[DD-RSH-CAM] luzonite-type Ga0.75Al0.25As, Rh-for-Ga substitution (Rh_Ga), atomically ordered alloy (remark: less sure for a partly filled d or f shell; a charge may not be stable): E(1+/2+) - E_VBM = 0.05 eV, E_CBM - E(1+/2+) = 1.84 eV, E(2-/1-) - E_VBM = 1.74 eV, E_CBM - E(2-/1-) = 0.16 eV
[r2SCAN+rVV10] Bi_Mo point defect in suspended monolayer 2H-MoSe2 (remark: such values missed their lab check): E(0/1+) - E_VBM = 0.08 eV, E_CBM - E(0/1+) = 1.49 eV, vacuum-aligned ε(+1/0) = -5.50 eV, E(1-/0) - E_VBM = 0.85 eV, E_CBM - E(1-/0) = 0.72 eV, vacuum-aligned ε(0/-1) = -4.73 eV
[DD-r2SCAN] cubic GaAs, Sb-for-Ga substitution (Sb_Ga), total magnetic moment 1 μB for q = +1 and 0 μB for q = 0: E(0/1+) - E_VBM = 1.10 eV, E_CBM - E(0/1+) = 0.25 eV
[HISS] zinc-blende Si0.5Ge0.5, Au-for-Si substitution (Au_Si), ordered alloy, total magnetic moment 1 μB for q = 0 and 0 μB for q = -1 (remark: the spin is unsure; this method missed its lab check): E(1-/0) - E_VBM = 0.60 eV, E_CBM - E(1-/0) = 0.75 eV
[r2SCAN] cubic ZnTe, zinc divacancy (Va_Zn–Va_Zn), ground-state configuration in each charge state (remark: the pair may not be bound; not checked against measurements): E(3-/2-) - E_VBM = 0.72 eV, pressure coefficient of the (-2/-3) charge transition level with respect to the valence band edge = -52 meV/GPa, pressure derivative of the (-2/-3) level depth below the conduction-band minimum = 153 meV/GPa
[DD-r2SCAN] m-HfO2, defect pair of a Ba-for-Hf substitution and a F interstitial (Ba_Hf–F_i), ground-state configuration in each charge state (remark: not checked against measurements): E(3-/1-) - E_VBM = 2.62 eV, pressure coefficient of the (-1/-3) charge transition level with respect to the valence band edge = 28 meV/GPa, pressure derivative of the (-1/-3) level depth below the conduction-band minimum = -20 meV/GPa
[HSE06] 4H-SiC, defect pair of a F-for-C substitution and a F interstitial (F_C–F_i), at a cubic (k) C lattice site, total spin moment 0 μB in the +2 charge state and 1 μB in the +1 charge state: E(1+/2+) - E_VBM = 2.29 eV, E_CBM - E(1+/2+) = 0.85 eV
[r2SCAN] a-SiOC with 9% C and no H, with a single Ag interstitial, energetically preferred site of each cell, arithmetic mean over cells (remark: not checked against measurements; the glass is a bond-switching model): E(1-/1+) - E_VBM = 3.17 eV
[DD-RSH-CAM] ordered In0.5Al0.5P (space group P-4m2, tetragonal), N-for-P substitution (N_P): E(1-/0) - E_VBM = 2.24 eV, E_CBM - E(1-/0) = 0.13 eV
[HISS] diamond cubic Si, defect pair of a substitutional Pt atom and an O interstitial (Pt_Si–O_i), total magnetic moment 1 μB for q = +1 and 0 μB for q = 0 (remark: this method missed its lab check): E(0/1+) - E_VBM = 0.19 eV, E_CBM - E(0/1+) = 1.24 eV
[HSEsol] alpha-Al2O3, La-for-Al substitution (La_Al), ground-state configuration in each charge state (remark: not checked against measurements): E(1+/2+) - E_VBM = 0.32 eV, pressure coefficient of the (+2/+1) charge transition level with respect to the valence band edge = -9 meV/GPa, pressure derivative of the (+2/+1) level depth below the conduction-band minimum = 58 meV/GPa
[HSE06] monoclinic ZrO2 (space group P21/c, monoclinic), defect pair of a Ta-for-Zr substitution and an Y-for-Zr substitution (Ta_Zr–Y_Zr), ground-state configuration in each charge state (remark: its two charges lie on unlike sites or axes; not checked against measurements): E(1-/0) - E_VBM = 4.79 eV, pressure coefficient of the (0/-1) charge transition level with respect to the valence band edge = 8 meV/GPa, pressure derivative of the (0/-1) level depth below the conduction-band minimum = -12 meV/GPa